Calculated properties

## Si-O bond breaking by OH⁻(aq) in SiO2 modeled as a Si(OH)3-OSi(OH)3 cluster, 3 additional explicit water molecules, 1 M etchant, associative mechanism
ωB97M-V/C-PCM//B3LYP-D4 results
remark: this method missed its lab check
Gibbs energy of the reactant complex relative to the separated reactants (25 °C): -33.9 kJ/mol
Gibbs energy of the first transition state relative to the separated reactants (Si-O forms and H transfer, 25 °C): 12.3 kJ/mol
Gibbs energy of the intermediate relative to the separated reactants (adduct, 25 °C): -12.4 kJ/mol
Gibbs energy of the second transition state relative to the separated reactants (Si-O breaks, 25 °C): 11.4 kJ/mol
Gibbs energy of the product complex relative to the separated reactants (25 °C): -23.0 kJ/mol

## SiH(SiH3)2-H + H3PO4 (Si-H cleavage in water, Si cluster model), extra explicit H2O: 3, etchant: 1 mol/L, pathway: direct, no adduct
r2SCAN-D4/SMD//B3LYP-D4 results
remark: this method missed its lab check
Gibbs energy of the reactant complex relative to the separated reactants (25 °C): 30.6 kJ/mol
Gibbs energy of the transition state relative to the separated reactants (Si-O forms, Si-H breaks and 2 H transfers, 25 °C): 99.7 kJ/mol
Gibbs energy of the product complex relative to the separated reactants (25 °C): -26.6 kJ/mol